With HSE06@PBE, we obtain for In2SeS (space group R3m, rhombohedral) (+1.5% (0001) biaxial strain) a calculated VBM–CBM gap of 0.75 eV.